| Compound | Symmetry | Case | Method | Remark | Result | lab value |
|---|---|---|---|---|---|---|
| Mo6RuCo intermetallic | Pm-3 | same cell size and shape as V6RuCo | HISS | doubtful | average DOS within approximately ±0.2 eV of the Fermi level 0.669 states/eV per atom | - |
| calcium yttrium selenide (CaYSe2) | P4/mmm | - | DFT-PBEsol | - | θ_D^el 335.1 K | - |
| cadmium zinc sulfide (CdZn2S3) | P3m1 | pressure: 1.5 GPa | DFT (r2SCAN) | without LO-TO splitting | highest-frequency Γ mode without LO–TO splitting 350 cm-1 | - |
| GaIn3PAs3 | Pmm2 | - | DFT (LDA) | - | cell volume per atom 25.6 A^3/atom | - |
| aluminum antimonide (AlSb) | P42/mnm | -1.5% [110] uniaxial strain | DFT (r2SCAN) | - | lowest zone-center optical phonon frequency (negative if imaginary) 18.15 cm-1; direction-averaged lattice contribution to the thermal conductivity at 300 K 18.54 W/m·K; κ_L perpendicular to c at 300 K 15.91 W/m·K; c-axis phonon thermal conductivity κ_ph at T = 300 K 23.81 W/m·K; directionally averaged lattice thermal conductivity at 300 K without isotope scattering 18.89 W/m·K | AlSb (F-43m): thermal conductivity = 60 W/(m K) (298 K, undoped); unstrained AlSb (F-43m): thermal conductivity = 0.57 W/(cm K) (300 K, lattice part); unstrained AlSb (zincblende, F-43m): thermal conductivity = 57 W/(m K) (298 K) |
| Zn5S3SeTe | R3m | under biaxial strain of +3% in the (10-10) plane | DFT (r2SCAN) | - | lowest zone-center optical phonon frequency (negative if imaginary) 37.28 cm-1 | - |
| cobalt gallium germanide (Co3Ga2Ge) | Cmmm | +3.6% shear, axes [100] and [001] | MACE-MPA-0 (machine-learned potential) | - | strain energy E_s 4.186 meV per atom; shear component of the stress tensor 3.146 GPa | - |
| RuPt2CuAl2 intermetallic | P-4m2 | - | optB86b-vdW | - | cell volume per atom 16.7 A^3/atom | - |
| Cs2LiAgThO4 | Cm | - | DFT (r2SCAN) | without LO-TO splitting | highest-frequency Γ mode without LO–TO splitting 592 cm-1 | - |
| Sn3SSe5 | R3 | +3.6% shear, axes [1-100] and [11-20] | r2SCAN+D3(BJ) | - | lowest zone-center optical phonon frequency (negative if imaginary) 63.91 cm-1 | - |
| magnesium calcium zinc telluride (MgCaZn3Te5) | Imm2 | - | DFT-PBEsol | - | lowest zone-center optical phonon frequency (negative if imaginary) 13.18 cm-1; relative permittivity ε_r (electronic contribution, averaged over directions) 7.233; n_∞ (orientational average) 2.689 | - |
| SnTiSSe3 | P3m1 | - | r2SCAN+D3(BJ) | without LO-TO splitting | highest-frequency Γ mode without LO–TO splitting 342 cm-1 | - |
| calcium magnesium oxide (CaMgO2) | Pmmn | ε_biax = +2.4% in the (001) plane, all other strains zero | DFT-PBEsol | - | calculated bandgap 3.88 eV | - |
| GeSe2 | P3121 | - | SevenNet-0 (machine-learned potential) | - | cell volume per atom 28.3 A^3/atom | - |
| TaW4 intermetallic | I4/mmm | - | rev-vdW-DF2 | - | average DOS within approximately ±0.2 eV of the Fermi level 0.328 states/eV per atom | - |
| MgPdZn2 intermetallic | P4/mmm | - | LDA+SOC | - | cell volume per atom 14.2 A^3/atom | - |
| CdGePBi | I212121 | - | DFT-PBEsol | - | incompressibility 50 GPa | - |
| zinc molybdenum nitride (ZnMoN2) | P63/mmc | - | hybrid DFT (HSE06) | - | calculated minimum direct band gap 2.373 eV | - |
| potassium barium tantalum oxide (K2BaTa2O7) | I4/mmm | same cell size and shape as K2SrTa2O7 | hybrid DFT (HSE06) | - | calculated bandgap 3.53 eV | - |
| WPd3 intermetallic | I4/mmm | -1% [110] uniaxial strain | HISS | - | calculated bandgap 0.00 eV | - |
| silver nickel phosphide (AgNiP) | I4/mmm | - | DFT-PBEsol | - | E_f -0.15 eV per atom | - |
| ZrO2 | P42/nmc | +1% biaxial strain in the (100) plane | DFT (r2SCAN) | - | unit-cell edge length c 5.278 angstrom; density ρ 5.958 g/cm³; mean nearest-neighbor separation 2.072 angstrom; shortest Zr–neighbor distance in the first coordination shell 2.067 angstrom; longest Zr–neighbour distance in the first coordination sphere 2.083 angstrom; out-of-plane strain normal to (100) -0.762 % | unstrained ZrO2 (tetragonal, P42/nmc): a = 3.64, c = 5.27 Å (high-temperature form), density = 6.0939 g/cm³ |
| Nb5Pb intermetallic | P2/m | - | r2SCAN+rVV10+SOC | - | average DOS within approximately ±0.4 eV of the Fermi level 0.765 states/eV per atom | - |
| zinc tin antimonide (Zn4SnSb) | P4/mmm | - | hybrid DFT (HSE06) | - | lowest zone-center optical phonon frequency (negative if imaginary) 26.76 cm-1 | - |